Calculated properties

Q: What does r2SCAN on r2SCAN+rVV10 geometries give for a Pca2_1 HfO$_{2}$ (101) slab in vacuum (8 cation layers) (polarization axis c, -1.5% applied biaxial strain, adsorbate-free) (remark: not checked against measurements; includes the effect of the field from its faces' net charge; it may have no barrier to the lower form; only metastable)?
A: The slab excess energy over the equally strained bulk, divided by the combined area of both faces is 2.138 J m-2 and the formation energy from unstrained monoclinic (P21/c) bulk is 677.1 meV per cation.

Q: What does HSE06 on r2SCAN+rVV10 geometries give for a free-standing (011) film of 8 cation layers cut from polar orthorhombic (Pca21) Hf0.5Zr0.5O2 (polar axis c, Hf and Zr in alternate planes, at +1.5% biaxial strain, bare) (remark: not checked against measurements; includes the effect of the field from its faces' net charge; it may have no barrier to the lower form; only metastable)?
A: The slab excess energy over the equally strained bulk, divided by the combined area of both faces is 1.720 J m-2 and the formation energy from unstrained monoclinic (P21/c) bulk is 601.2 meV per cation.

Q: What does r2SCAN on r2SCAN+rVV10 geometries give for a free-standing (001) film of 6 cation layers cut from polar orthorhombic (Pca21) ZrO2 (polar axis c, with 2 NH3 taken up on each face per 27 Å² cell, faces named by its polarization as cut) (remark: not checked against measurements; the film left that phase as it relaxed, and what it became depends on the search)?
A: The surface excess energy per unit area relative to the parent crystal and gaseous NH$_{3}$ at 0 K, averaged over both sides is 0.484 J m-2 and the excess energy over the bulk monoclinic (P21/c) polymorph and free NH$_{3}$ molecules at 0 K is 184.4 meV per cation.